Simulation summary

| Formula | Symmetry | Functional | Remark | Atomic volume [Å^3/atom] |
|---|---|---|---|---|
| orthorhombic BaO6SnSrTi | Pmm2 | rigid-ion Morse (force field) | doubtful | 13.1 |
| orthorhombic Al2CoCu | Pmn21 | GGA-PBEsol | - | 12.2 |